{"compound": "layered LiCoO2", "space_group": "R-3m", "method": "GW (G₀W₀@PBEsol)", "calculated smallest direct gap [eV]": 1.890}
{"compound": "NiLiF₃", "space_group": "Pm-3m", "method": "MACE-MPA-0 (machine-learned potential)", "longitudinal speed of sound in a polycrystal [km/s]": 6.779, "transverse speed of sound in a polycrystal [km/s]": 3.559, "elastic Debye temperature [K]": 510.1}
{"compound": "TiSiC2", "space_group": "P63mc", "method": "DFT (PBE)", "calculated band gap [eV]": 1.03}
{"compound": "Ba₂SrTi₃O₉", "space_group": "P4/mmm", "system": "uniaxial [100] strain of -4.5%", "method": "DFT (r2SCAN)", "mean electron effective mass [electron masses]": 0.64}
{"compound": "VNbO₄", "space_group": "I-4m2", "system": "uniaxial [001] strain of -0.75%", "method": "PET-OMat-S (machine-learned potential)", "volume [Å³ per atom]": 12.9}
{"compound": "In₈TeSSe₆", "space_group": "R3m", "system": "-3% isotropic strain within the (0001) plane", "method": "HSE06@PBE", "calculated band gap [eV]": 1.50}
{"compound": "TiMoC₂", "space_group": "P4/mmm", "system": "same cell size and shape as TiZrC₂", "method": "PET-OMAD-S (machine-learned potential)", "shear modulus (Hill average) [GPa]": 109.5, "Young's modulus (Hill average) [GPa]": 270.7, "elastic constant C11 [GPa]": 325.8, "elastic constant C12 [GPa]": 73.79, "elastic constant C13 [GPa]": 102.7, "elastic constant C33 [GPa]": 325.7}
{"compound": "AgCrS2", "space_group": "R3m", "method": "DFT (r2SCAN)", "remark": "without LO-TO splitting", "highest zone-center phonon frequency [cm⁻¹]": 385}